Simulation summary

r2SCAN + Boltzmann transport with a constant mean free path run on YB2C2 [P4/mbm], r2SCAN structure (remark: this method missed its lab check) finished: ordinary R_H (B ∥ a, B → 0, 295 K) = -3.13 ×10⁻¹⁰ m³/C, initial slope dρ_H/dB of the ordinary Hall resistivity at 295 K for B ∥ c (negative if electron-like) = -1.60 ×10⁻¹⁰ m³/C, direction-averaged ordinary low-field Hall coefficient R_H at 295 K (negative for electrons) = -2.62 ×10⁻¹⁰ m³/C